Computed values

When hexagonal Hf6ZnGa2 (P-62m) is calculated with DFT (r2SCAN), the plasma frequency is 4.13 eV, the rms Fermi velocity is 4.07 ×10⁵ m/s, the resistivity times mean free path is 12.6 ×10⁻¹⁶ Ω m², the lowest plasma frequency is 1.71 eV, the highest plasma frequency is 6.73 eV and the resistivity times mean free path along best axis is 4.93 ×10⁻¹⁶ Ω m².
We ran DFT (r2SCAN) on rhombohedral W2Cr3Fe (R-3m) and found that its plasma frequency is 3.52 eV, its rms Fermi velocity is 2.62 ×10⁵ m/s, its resistivity times mean free path is 12.0 ×10⁻¹⁶ Ω m², its lowest plasma frequency is 2.80 eV, its highest plasma frequency is 3.83 eV and its resistivity times mean free path along best axis is 10.6 ×10⁻¹⁶ Ω m².
We ran DFT (r2SCAN) on Sc4RhPt3 (P4/mmm) and found that its interband ε2 (3 eV) is 4.2 and its interband ε2 (5 eV) is 16.
We ran DFT (r2SCAN) on tetragonal Fe8Ge (I4/mmm) and found that its electrons per atom (filled shells, Fe 3d) is 6.8, its band centre from the Fermi level (filled shells, Fe 3d) is -2.62 eV, its electrons per atom (filled shells, Ge 4s) is 1.5, its band centre from the Fermi level (filled shells, Ge 4s) is -9.93 eV, its electrons per atom (filled shells, Ge 4p) is 3.4 and its band centre from the Fermi level (filled shells, Ge 4p) is -4.63 eV.
We ran DFT (r2SCAN) on orthorhombic NiPt2Cu5 (Pbam) and found that its mean Bader charge (Ni) is 0.23 e, its mean Bader charge (Pt) is -0.69 e and its mean Bader charge (Cu) is 0.23 e.
We ran r²SCAN+rVV10 on monoclinic Y6Sb5Te (C2/m) and found that its mean Bader basin volume (Y) is 16.8 Å³, its mean Bader basin volume (Sb) is 42.2 Å³ and its mean Bader basin volume (Te) is 41.3 Å³.
We ran DFT (r2SCAN) on CaHg(SO4)2 (P-3m1) and found that its hole mass (in the ab plane) is 2.6 m_e and its hole mass (along c) is 2.6 m_e.
When Sr2NiO3F (I4mm) is calculated with hybrid DFT (HSE06), the sizes of the largest moments within atomic spheres (Ni) is 1.01 μB and the sizes of the largest moments within atomic spheres (O) is 0.11 μB.
We ran DFT (r2SCAN) on hexagonal CaRh3GaSi (P-6m2) and found that its absorption of a small sphere in water (400 to 700 nm) is 23 μm²/μm³ and its absorption of a small sphere in water (700 to 1350 nm) is 4.3 μm²/μm³.
When monoclinic TlNpBr6 (C2/m) is calculated with r²SCAN+rVV10, the hole density of states mass is 6.6 m_e, the effective density of valence states at 300 K is 4.2e+20 per cm³ and the distance to the next valence band of its spin is 0.19 eV.
We ran r²SCAN+U on Mn3Cr2Ge3O12 garnet and found that its formation energy is -2.09 eV per atom.
When orthorhombic Ca4Ni3Zn (Pmm2) is calculated with DFT (r2SCAN), the states at the Fermi level per eV per atom of its element (Ca 3d) is 0.32, the states at the Fermi level per eV per atom of its element (Ni 3d) is 0.63 and the states at the Fermi level per eV per atom of its element (Zn 3d) is 0.008.
When BaZn4Ge3 (P4/mmm) is calculated with DFT (r2SCAN), the interband ε2 (0.5 eV) is 65, the interband ε2 (0.75 eV) is 26, the interband ε2 (1 eV) is 19, the interband ε2 (1.25 eV) is 27, the interband ε2 (1.5 eV) is 31 and the interband ε2 (2 eV) is 22.
We ran DFT (r2SCAN) on Cu2Au4Zn (I4/mmm) and found that its permittivity at 633 nm (ε1) is -14 and its permittivity at 633 nm (ε2) is 9.2.
We ran r²SCAN+U on orthorhombic Ba3AcMn2O8 (Amm2) and found that its states at the Fermi level is 0.040 per eV per atom.
We ran r²SCAN+U on tetragonal RaGdCuO2(BO3) (P4bm) (remark: One compound that might be among its lowest competing phases, Ra2GdCu3O7 (structure by analogy, space group Pmmm, with 13 atoms in its primitive cell), went uncalculated, so the energy above the hull may be too low) and found that its energy above hull is 0.0 meV/atom.